Hf₃Si₃N₈ (C2, monoclinic); evGW@r2SCAN; calculated electronic band gap: 3.22 eV
Al₂Au₃PdCa₂ (P3m1, trigonal); DFT-PBEsol; atomic volume: 19.8 Å3/atom
Bi₂Sc₄La₂S (Cm, monoclinic); DFT-r2SCAN; atomic volume: 27.2 Å3/atom
Hf₂In₂O₇ (C2/m, monoclinic); DFT-PBEsol; calculated electronic band gap: 2.61 eV
Bi₂ZrTi₃P₂ (P3̄m1, trigonal), P3m1-type order, 4% pairs of dissimilar atoms; DFT-HSE06; calculated electronic band gap: 0.00 eV
CuPd (R3̄m, rhombohedral), pressure: 6 GPa; DFT-PBEsol; electronic DOS in a window of about ±0.2 eV centered on the Fermi energy: 0.458 states/eV per atom; Fermi-surface average of v_F: 6.545 10⁵ m/s
Ni₉Hf₂Mg (P4/mmm, tetragonal), ε_biax = +2.4% in the (001) plane, all other strains zero; DFT-r2SCAN; electronic DOS in a window of about ±0.4 eV centered on the Fermi energy: 0.613 states/eV per atom; spin polarization P close to the Fermi level: -39.22 %; maximum site-projected spin moment: 0.539 μ_B; mean in-plane normal stress in the tension-positive convention: 8.554 GPa
carbon diselenide (CSe₂) (Pna2₁, orthorhombic); mBEEF (remark: doubtful: it includes the strain energy of another functional's geometry); energy per atom referenced to the Pnma structure: 0.16 meV/atom